Computed values

When an isolated pair of neutral Co and Rb atoms (lowest electronic state found, spin-unrestricted) is calculated with scalar-relativistic r2SCAN, the spin-squared expectation value ⟨S²⟩ at 1.2 Å is 0.00, the spin-squared expectation value ⟨S²⟩ at 1.3 Å is 0.00, the spin-squared expectation value ⟨S²⟩ at 1.4 Å is 0.00, the spin-squared expectation value ⟨S²⟩ at 1.5 Å is 0.00, the spin-squared expectation value ⟨S²⟩ at 1.6 Å is 0.00 and the spin-squared expectation value ⟨S²⟩ at 1.8 Å is 2.04.
When a free pair of neutral xenon and tantalum atoms (lowest electronic state found, unrestricted calculation) is calculated with scalar-relativistic r2SCAN, the spin-squared expectation value ⟨S²⟩ at 0.4 Å is 0.76, the spin-squared expectation value ⟨S²⟩ at 0.45 Å is 0.92, the spin-squared expectation value ⟨S²⟩ at 0.5 Å is 1.75, the spin-squared expectation value ⟨S²⟩ at 0.6 Å is 0.75, the spin-squared expectation value ⟨S²⟩ at 0.7 Å is 0.77 and the spin-squared expectation value ⟨S²⟩ at 0.8 Å is 0.76.
When a free pair of neutral potassium and krypton atoms (lowest electronic state found, unrestricted calculation) is calculated with scalar-relativistic r2SCAN, the spin-squared expectation value ⟨S²⟩ at 3.25 Å is 0.75 and the spin-squared expectation value ⟨S²⟩ at 3.5 Å is 0.75.
We ran scalar-relativistic r2SCAN on an isolated pair of neutral Zn and Ru atoms (lowest electronic state found, spin-unrestricted) and found that its spin-squared expectation value ⟨S²⟩ at 2.2 Å is 6.05 and its spin-squared expectation value ⟨S²⟩ at 2.4 Å is 6.05.
When a free pair of neutral sulfur and arsenic atoms (lowest electronic state found, unrestricted calculation) is calculated with scalar-relativistic r2SCAN, the spin-squared expectation value ⟨S²⟩ at 0.5 Å is 3.76, the spin-squared expectation value ⟨S²⟩ at 0.6 Å is 3.75, the spin-squared expectation value ⟨S²⟩ at 0.7 Å is 0.77, the spin-squared expectation value ⟨S²⟩ at 0.8 Å is 0.76, the spin-squared expectation value ⟨S²⟩ at 0.9 Å is 0.76 and the spin-squared expectation value ⟨S²⟩ at 1 Å is 0.76.
We ran scalar-relativistic r2SCAN on a free pair of neutral argon and ruthenium atoms (lowest electronic state found, unrestricted calculation) and found that its spin-squared expectation value ⟨S²⟩ at 0.6 Å is 0.00, its spin-squared expectation value ⟨S²⟩ at 0.7 Å is 0.00, its spin-squared expectation value ⟨S²⟩ at 0.8 Å is 0.00, its spin-squared expectation value ⟨S²⟩ at 0.9 Å is 0.00, its spin-squared expectation value ⟨S²⟩ at 1 Å is 2.01 and its spin-squared expectation value ⟨S²⟩ at 1.1 Å is 2.01.
When a free pair of neutral rubidium and mercury atoms (lowest electronic state found, unrestricted calculation) is calculated with scalar-relativistic r2SCAN, the spin-squared expectation value ⟨S²⟩ at 0.8 Å is 0.77, the spin-squared expectation value ⟨S²⟩ at 0.9 Å is 0.76, the spin-squared expectation value ⟨S²⟩ at 1 Å is 0.76, the spin-squared expectation value ⟨S²⟩ at 1.1 Å is 0.76, the spin-squared expectation value ⟨S²⟩ at 1.2 Å is 0.76 and the spin-squared expectation value ⟨S²⟩ at 1.3 Å is 0.76.
When a free pair of neutral yttrium and platinum atoms (lowest electronic state found, unrestricted calculation) is calculated with scalar-relativistic r2SCAN, the spin-squared expectation value ⟨S²⟩ at 1.4 Å is 0.75, the spin-squared expectation value ⟨S²⟩ at 1.5 Å is 0.75, the spin-squared expectation value ⟨S²⟩ at 1.6 Å is 0.75, the spin-squared expectation value ⟨S²⟩ at 1.8 Å is 0.75 and the spin-squared expectation value ⟨S²⟩ at 2 Å is 0.76.
We ran scalar-relativistic r2SCAN on a free pair of neutral aluminum and silver atoms (lowest electronic state found, unrestricted calculation) and found that its spin-squared expectation value ⟨S²⟩ at 1.1 Å is 2.01, its spin-squared expectation value ⟨S²⟩ at 1.2 Å is 2.01, its spin-squared expectation value ⟨S²⟩ at 1.3 Å is 2.02, its spin-squared expectation value ⟨S²⟩ at 1.4 Å is 2.02, its spin-squared expectation value ⟨S²⟩ at 1.5 Å is 0.00 and its spin-squared expectation value ⟨S²⟩ at 1.6 Å is 0.00.
We ran scalar-relativistic r2SCAN on an isolated pair of neutral Ar and Zn atoms (lowest electronic state found, spin-unrestricted) and found that its spin-squared expectation value ⟨S²⟩ at 0.2 Å is 2.01, its spin-squared expectation value ⟨S²⟩ at 0.25 Å is 0.00, its spin-squared expectation value ⟨S²⟩ at 0.3 Å is 0.00, its spin-squared expectation value ⟨S²⟩ at 0.35 Å is 0.00, its spin-squared expectation value ⟨S²⟩ at 0.4 Å is 2.01 and its spin-squared expectation value ⟨S²⟩ at 0.45 Å is 2.02.
When a free pair of neutral arsenic and molybdenum atoms (lowest electronic state found, unrestricted calculation) is calculated with scalar-relativistic r2SCAN, the spin-squared expectation value ⟨S²⟩ at 1.3 Å is 3.76, the spin-squared expectation value ⟨S²⟩ at 1.4 Å is 3.77, the spin-squared expectation value ⟨S²⟩ at 1.5 Å is 3.77, the spin-squared expectation value ⟨S²⟩ at 1.6 Å is 3.78, the spin-squared expectation value ⟨S²⟩ at 1.8 Å is 3.82 and the spin-squared expectation value ⟨S²⟩ at 2 Å is 3.95.